formula & space group & system & method & remark & result \\
\hline
C2SnV3 & No. 194 & constrained to the V3AlC2 lattice & r2SCAN meta-GGA & - & mean distance to the nearest neighbour 2.123 Å; mean distance from the Sn site to its 12 nearest neighbours 2.840 Å \\
D022 Ni3V & - & +0.75% isotropic strain within the (001) plane & r²SCAN+rVV10 & - & density of states within about 0.2 eV of the Fermi level 0.607 states/eV per atom; mean Fermi velocity 2.908 10⁵ m/s; energy relative to the unstrained cell 1.166 meV/atom; mean in-plane stress, positive in tension 2.415 GPa \\
Ga4NAs2Sb & I-42m & at 1 GPa & WC & - & theoretical band gap 0.27 eV \\
LaAuZnAs2 & P3m1 & - & GGA-PBEsol & - & lowest optical phonon at the zone centre (negative if imaginary) 43.52 cm⁻¹ \\
C2MoN2Nb3 & No. 25 & - & HSE12+SOC & - & theoretical band gap 0.00 eV \\
Mg3SSeTe & No. 8 & - & r²SCAN+D4 & - & volume 26.9 Å³/atom \\
Ag3SSe3Ta & No. 160 & -0.75% isotropic strain within the (0001) plane & PET-OMat-S (machine-learned potential) & - & volume 30.0 Å³/atom \\
GeSn & No. 24 & - & revTPSS & - & density of states within about 0.2 eV of the Fermi level 0.065 states/eV per atom \\
Pd2Ta & No. 71 & [001] axis strained by -2.25%, remaining dimensions unchanged & r2SCAN meta-GGA & - & density of states within about 0.2 eV of the Fermi level 0.546 states/eV per atom; mean Fermi velocity 5.459 10⁵ m/s; energy relative to the unstrained cell 9.431 meV/atom; uniaxial stress, positive in tension -9.079 GPa \\
B2NP & P-4m2 & at 2 GPa & GGA-PBEsol & - & lowest optical phonon at the zone centre (negative if imaginary) 400.6 cm⁻¹ \\
AgCaNiSi2 & No. 119 & constrained to the CaNiCuSi2 lattice & MS2 & - & density of states within about 0.2 eV of the Fermi level 0.496 states/eV per atom \\
MoNi & P4/nmm & - & EAM (force field) & doubtful: it relaxed to a cell whose proportions differ from the given one's by over 8% & volume 13.8 Å³/atom \\
AlBP2 & P3m1 & at 1.5 GPa & r2SCAN meta-GGA & - & lowest optical phonon at the zone centre (negative if imaginary) 136.1 cm⁻¹; mean lattice thermal conductivity at 300 K 64.52 W/(m K); lattice thermal conductivity across the c axis at 300 K 65.92 W/(m K); lattice thermal conductivity along the c axis at 300 K 61.72 W/(m K); mean lattice thermal conductivity at 300 K with a single isotope of each element 65.49 W/(m K) \\
BC3Nb2Ta2W4 & No. 8 & - & r2SCAN meta-GGA & - & density 13.88 g/cm³; mean distance to the nearest neighbour 2.148 Å; lattice constant a 9.599 Å; lattice constant b 6.193 Å; lattice constant c 7.178 Å; β of the conventional cell 131.8 ° \\
Au3Cu5 & No. 65 & -2.4% isotropic strain within the (001) plane & GGA-PBEsol & without LO-TO splitting & highest zone-center phonon 228 cm-1 \\
As2Ga2InN & No. 8 & - & r2SCAN meta-GGA & - & transverse speed of sound in a polycrystal 2.832 km/s; elastic Debye temperature 346.0 K \\